crystal & symmetry & method & result \\
\hline
triclinic GaSe₂ & P-1 & r2SCAN+rVV10 & B0 23 GPa \\
orthorhombic Y₆O & Pnma & r2SCAN & elongation of the equilibrium morphology 1; flatness of the equilibrium crystal habit 1.05; relative area of the most exposed facet family in the Wulff construction 16 %; weighted surface energy γ̄ (Wulff shape) 1.041 J/m^2; 5 nm particle formation energy -0.628 eV atom⁻¹; Wulff shape sphericity Ψ 0.96 \\
orthorhombic Nb₃C(1 0 0) slab & Pmmn & r2SCAN & H₂O adsorption energy ΔE_ads in the molecular state from r2SCAN -0.88 eV \\
cubic La₂Rh₃Bi₂ & I2₁3 & r2SCAN & formation enthalpy -0.78 eV atom⁻¹ \\
tetragonal Pb₃Ti₂O₇ & I4/mmm & derived from a search for surface states (r2SCAN) & bulk bandgap retention at the surface with a semilocal functional 100 % \\
cubic ordered Cd₀.₁₂₅Zn₀.₈₇₅Se & F-43m & r2SCAN+rVV10 & elongation of the equilibrium morphology 1; flatness of the equilibrium crystal habit 1; relative area of the most exposed facet family in the Wulff construction 97 %; weighted surface energy γ̄ (Wulff shape) 0.54 J/m^2; 5 nm particle formation energy -0.703 eV atom⁻¹; Wulff shape sphericity Ψ 0.914 \\
trigonal Mn₆Co₅Ga(01-13) slab & P3m1 & r2SCAN & surface energy σ 2.29 J/m^2 \\
monoclinic AgMg₂InSe₄ & Cm & HSE06 & computed smallest valence-to-conduction band separation at the same k-point 1.14 eV; computed band-gap energy (incl. SOC) 1.12 eV; density ρ 4.47 g/cm3; formation energy ΔEcp relative to the most competing phases 26 meV/atom \\